Computed values

Compound, Symmetry, Case, Functional, Result
WIrCo₂, "Cmcm, #63", -, DFT (r2SCAN), density of states within about 0.2 eV of the Fermi energy 0.434 states/eV per atom; spin polarization near the Fermi level 12.84 %; largest atomic spin magnetic moment 1.064 Bohr magnetons
TaMoS₂Se₂, "Pmc2₁, #26", "nanosheet, layer count 1", SG4, calculated bandgap 0.00 eV